compound; symmetry; case; functional; strain normal to the (11-20) plane [%]
La3YS6; No. 156; -1.5% equibiaxial strain in (11-20); r²SCAN; 1.803
MgCdSnS3; No. 156; +1% equibiaxial strain in (11-20); HSE; -0.854
NiAs-type scandium monotelluride; No. 194; -1% equibiaxial strain in (11-20); r²SCAN; 1.041